compound, symmetry, expt., theory, result
Hf5ZrN6, No. 10, -, PET-OMat-S (machine-learned potential), modulus of rigidity (Hill average) 134.7 GPa; VRH-averaged elastic modulus E 342.7 GPa; polycrystalline Poisson's ratio ν (Hill average) 0.272; isotropic aggregate V_P 5.844 km/s; transverse elastic wave velocity in the polycrystal 3.271 km/s; θ_D from elastic constants 477.0 K
Nb3S4, No. 176, -, PET-MAD-S 1.6 (machine-learned potential), modulus of rigidity (Hill average) 52.56 GPa; VRH-averaged elastic modulus E 130.8 GPa; elastic constant C11 135.9 GPa; elastic constant C12 40.17 GPa; elastic constant C13 64.75 GPa; elastic constant C33 171.3 GPa
WN, No. 194, WN (phase not stated): Young's modulus 390 GPa (single crystal), SevenNet-0 (machine-learned potential), modulus of rigidity (Hill average) 131.8 GPa; VRH-averaged elastic modulus E 356.4 GPa; energy difference ΔE with respect to the wurtzite phase -38.51 meV per atom
spinel Ge2SiN4, -, -, MACE-MPA-0 (machine-learned potential), modulus of rigidity (Hill average) 194.3 GPa; VRH-averaged elastic modulus E 454.9 GPa; elastic constant C11 403.5 GPa; elastic constant C12 143.4 GPa; elastic constant C44 254.3 GPa; polycrystalline Poisson's ratio ν (Hill average) 0.171